Calculated properties

Calculations on orthorhombic WTeMo2O12 (No. 44) with PET-MAD-S 1.6 (machine-learned potential) (remark: doubtful: the cell and its end members may not have kept one structure) yield an energy of mixing from WMoO6 and TeMoO6 in the Imma structure of 2.563 meV/atom.